DFT results

Task: estimate the PBEsol result for NiAlP [F-43m] (remark: without LO-TO splitting).
Answer: ω$_{max}$(Γ) 320 1/cm

Task: estimate the PBEsol result for InSc [P4/mmm].
Answer: phonon contribution to the basal-plane electrical resistivity at 300 K 21.12 uOhm cm, phonon contribution to the c-axis resistivity at 300 K 21.14 uOhm cm, e-ph coupling constant 0.197 and electronic mean free path at T = 300 K 7.417 nm

Q: What does r²SCAN+D3(BJ) give for ScBiSb$_{2}$Se$_{2}$Te$_{4}$ [Pm]?
A: The cell parameter a is 7.323 Å, the unit cell dimension b is 4.153 Å, the cell length c is 10.47 Å, the ρ$_{calc}$ is 6.267 g/cc, the average nearest-neighbour interatomic distance is 2.856 Å and the conventional unit cell angle β is 103.9 °.

Q: What does MACE-MPA-0 (machine-learned potential) give for TaMo$_{3}$N$_{4}$ [P-3m1] (remark: without LO-TO splitting)?
A: The ω$_{max}$(Γ) is 589 1/cm.

Q: What does r²SCAN+D3(BJ) give for MgLa$_{2}$VO$_{6}$ [R-3]?
A: The maximum spin magnetic moment on a single atom is 0.828 Bohr magnetons.

Q: What does GW (G0W0 from r²SCAN) give for ordered CdGe$_{0.5}$Si$_{0.5}$N$_{2}$ [I-4] (on the lattice of Zn2GeSiN4)?
A: The theoretical energy gap is 3.41 eV.

Q: What does vdW-DF3-opt1 give for thallium(I) selenide [P-3m1]?
A: The softest optical mode frequency at q = 0 (negative if unstable) is 55.60 1/cm.

Q: What does PBEsol give for FeRh$_{5}$ [P2/m]?
A: The average volume per atom is 13.2 A^3/atom.

Q: What does PBEsol give for Pb$_{4}$SnS$_{3}$Se$_{2}$ [Imm2]?
A: The enthalpy of formation is -0.52 eV/atom.

Q: What does HSE06 give for SrCaAg2Ni2Si4 [C222] (remark: without LO-TO splitting)?
A: The ω$_{max}$(Γ) is 364 1/cm.

Task: estimate the HSE06 result for BaCaIrAgN [Imma].
Answer: enthalpy of formation -0.45 eV/atom

Task: estimate the LDA result for Ti2Pt [I4/mmm].
Answer: enthalpy of formation -0.73 eV/atom

Task: estimate the PBEsol result for HfZr$_{3}$CN$_{3}$ [Pm-3m].
Answer: density of states N(E) averaged over approximately E$_{F}$ ± 0.2 eV 0.282 states/eV per atom, Voigt–Reuss–Hill shear modulus 172.2 GPa, E$_{Hill}$ 424.9 GPa, C$_{11}$ 581.1 GPa, C$_{12}$ 108.8 GPa and C$_{44}$ 139.0 GPa

Task: estimate the PET-OMat-S (machine-learned potential) result for Hf$_{2}$CuGa [Amm2] (remark: without LO-TO splitting).
Answer: ω$_{max}$(Γ) 234 1/cm

Q: What does r²SCAN give for Ba$_{2}$AuAs [Fm-3m]?
A: The theoretical energy gap is 0.83 eV.

Q: What does mTASK give for La3AlO [Pm-3m] (on the lattice of La3SnO) (remark: doubtful)?
A: The density of states N(E) averaged over approximately E$_{F}$ ± 0.2 eV is 0.534 states/eV per atom.

Task: estimate the PBEsol result for TaNi6Al [P4/mmm].
Answer: compression modulus 223 GPa

Q: What does r²SCAN give for RhPt$_{2}$Sn [P4/mmm]?
A: The density of states N(E) averaged over approximately E$_{F}$ ± 0.2 eV is 0.628 states/eV per atom and the ⟨v$_{F}$⟩ is 3.055 10⁵ m/s.

Task: estimate the optB88-vdW result for GaSiS [R-3m].
Answer: enthalpy of formation -0.52 eV/atom

Task: estimate the r²SCAN result for ScNb2Al4 [I4/mmm].
Answer: phonon contribution to the basal-plane electrical resistivity at 300 K 23.84 uOhm cm, phonon contribution to the c-axis resistivity at 300 K 20.32 uOhm cm, e-ph coupling constant 0.273 and electronic mean free path at T = 300 K 9.238 nm

Q: What does r²SCAN give for Sc2Ni2Ge [Immm] (+2% biaxial strain in the (010) plane)?
A: The average volume per atom is 16.1 A^3/atom.

Q: What does PET-MAD-S 1.6 (machine-learned potential) give for WSi [Amm2]?
A: The average volume per atom is 14.9 A^3/atom.

Task: estimate the LDA result for ZrRhAu2 [P4/mmm].
Answer: theoretical energy gap 0.00 eV

Task: estimate the r²SCAN result for CaLaNi2As2 [P-3m1].
Answer: average volume per atom 19.9 A^3/atom